DFT results

Crystal & System & Functional & Remark & Stable charge with the Fermi level at the VBM of amorphous In3GaZn2O8 [e] & Stable charge with the Fermi level at the CBM of amorphous In3GaZn2O8 [e] \\
\hline
near-interface Si_Hf in an a-HfO2/a-In3GaZn2O8 stack & distance to interface 1 = 2.5 Å, in a-HfO2, O coordination number 8 & HSE06 & one site in one model; shallow levels aren't counted & 4 & 0.00 \\